Simulation summary

We ran PBEsol on MgZnMo2O8 (space group P2) and found that its Debye characteristic temperature from elastic data is 435.9 K. We ran PBEsol on Li3AcAs2 (space group P-3m1) and found that its Debye characteristic temperature from elastic data is 320.9 K. We ran PET-OMat-S (machine-learned potential) on ZnNiO2 (space group Pmmm) and found that its Debye characteristic temperature from elastic data is 518.7 K. When LaY4 (space group Cmmm) is calculated with PET-OMat-S (machine-learned potential), the Debye characteristic temperature from elastic data is 192.0 K.